{"compound": "Hf3Si", "space_group": "I4/mmm", "system": "(100) surface, 6.2 Å film", "method": "GGA-PBEsol", "density of states within about 0.2 eV of the Fermi level [states/eV per atom]": 1.224}
{"compound": "CaIn2Ga2", "space_group": "I4/mmm", "system": "(100) surface, 4.6 Å film", "method": "HSE06", "remark": "doubtful", "density of states within about 0.2 eV of the Fermi level [states/eV per atom]": 0.400}
{"compound": "AuBi2F12", "space_group": "#2", "system": "nanosheet, 1-layer-thick film", "method": "r2SCAN+D3(BJ)", "density of states within about 0.2 eV of the Fermi level [states/eV per atom]": 0.243}
{"compound": "AuSnBi(110) surface", "space_group": "#216", "system": "film 7.2 angstroms in thickness", "method": "r2SCAN+SOC", "density of states within about 0.2 eV of the Fermi level [states/eV per atom]": 0.315}
{"compound": "W2SeTe3", "space_group": "#6", "method": "rVV10", "density of states within about 0.2 eV of the Fermi level [states/eV per atom]": 0.232, "shear modulus (Hill average) [GPa]": 21.61, "Young's modulus (Hill average) [GPa]": 55.41, "Poisson's ratio (Hill average)": 0.282}
{"compound": "Pt2AgCu4", "space_group": "R3m", "method": "r2SCAN+D3(BJ)", "density of states within about 0.2 eV of the Fermi level [states/eV per atom]": 0.336}
{"compound": "ScHf4Rh5(101) surface", "space_group": "#123", "system": "film 6.3 angstroms in thickness", "method": "HSE06", "density of states within about 0.2 eV of the Fermi level [states/eV per atom]": 0.627}
{"compound": "U2RhC2(001) surface", "space_group": "#139", "system": "film 6.2 angstroms in thickness", "method": "GGA-PBEsol", "density of states within about 0.2 eV of the Fermi level [states/eV per atom]": 1.807, "spin polarisation near the Fermi level [%]": 65.49, "largest spin moment on one atom [μB]": 0.962}
{"compound": "Zr3Ti3GeSi2(10-10) surface", "space_group": "#189", "system": "film 12.2 angstroms in thickness", "method": "HSE06", "density of states within about 0.2 eV of the Fermi level [states/eV per atom]": 0.615}
{"compound": "MgRh4Se8(001) surface", "space_group": "#216", "system": "film 5.2 angstroms in thickness", "method": "rMS-RPBEl", "density of states within about 0.2 eV of the Fermi level [states/eV per atom]": 0.726}
{"compound": "Ir3InAl2(110) surface", "space_group": "#123", "system": "film 8.4 angstroms in thickness", "method": "MS1", "density of states within about 0.2 eV of the Fermi level [states/eV per atom]": 0.568}
{"compound": "Zr3In2Al(110) surface", "space_group": "#123", "system": "film 6.5 angstroms in thickness", "method": "BEEF-vdW", "density of states within about 0.2 eV of the Fermi level [states/eV per atom]": 1.140}
{"compound": "Cu3Sn", "system": "(111) film, about 9 Å thick, with Al for the outermost Sn", "method": "LDA", "remark": "doubtful", "density of states within about 0.2 eV of the Fermi level [states/eV per atom]": 0.444}
{"compound": "VSn2Se6", "space_group": "#148", "system": "nanosheet, 1-layer-thick film", "method": "LDA", "remark": "doubtful: the cells may differ in a second way, such as a distortion that only some of them made, so their differences needn't come from the stated change", "density of states within about 0.2 eV of the Fermi level [states/eV per atom]": 0.491}
{"compound": "Bi2AsS(11-20) surface", "space_group": "#166", "system": "film 8.0 angstroms in thickness", "method": "r2SCAN+SOC", "density of states within about 0.2 eV of the Fermi level [states/eV per atom]": 0.413}
{"compound": "HfTi4MoN6(100) surface", "space_group": "#12", "system": "film 13.6 angstroms in thickness", "method": "OFR2", "density of states within about 0.2 eV of the Fermi level [states/eV per atom]": 0.376}
{"compound": "SrAgBi(11-20) surface", "space_group": "#166", "system": "film 5.0 angstroms in thickness", "method": "GGA-PBEsol", "density of states within about 0.2 eV of the Fermi level [states/eV per atom]": 0.131}
{"compound": "TaNi2Te2", "space_group": "#62", "system": "nanosheet, 1-layer-thick film", "method": "r2SCAN+D3(BJ)", "density of states within about 0.2 eV of the Fermi level [states/eV per atom]": 0.471}
{"compound": "MgLa2IrO6", "system": "(010)-oriented film, ≈8 Å thick, O → Se substitution at the outermost O sites", "method": "HSE06", "density of states within about 0.2 eV of the Fermi level [states/eV per atom]": 0.099, "spin polarisation near the Fermi level [%]": 100, "largest spin moment on one atom [μB]": 0.223}
{"compound": "HfZr2Rh3", "system": "(001)-oriented film, around 15 Å in thickness, indices relative to the ordered structure's axes, outermost Rh exchanged for Ir", "method": "r²SCAN", "density of states within about 0.2 eV of the Fermi level [states/eV per atom]": 0.389}
{"compound": "TiV2C2(010) surface", "space_group": "#71", "system": "film 6.0 angstroms in thickness", "method": "HISS", "density of states within about 0.2 eV of the Fermi level [states/eV per atom]": 0.365}
{"compound": "dhcp FeH", "space_group": "P63/mmc", "system": "(11-20) surface, 5.2 Å film", "method": "HSE06", "density of states within about 0.2 eV of the Fermi level [states/eV per atom]": 0.124, "spin polarisation near the Fermi level [%]": -20.72, "largest spin moment on one atom [μB]": 2.895}
{"compound": "Mg5AgSn4", "space_group": "#123", "method": "r2SCAN-L", "density of states within about 0.2 eV of the Fermi level [states/eV per atom]": 0.395}
{"compound": "ThSi2-type YSi2(110) surface", "space_group": "#141", "system": "film 13.8 angstroms in thickness", "method": "HSE06", "density of states within about 0.2 eV of the Fermi level [states/eV per atom]": 0.377}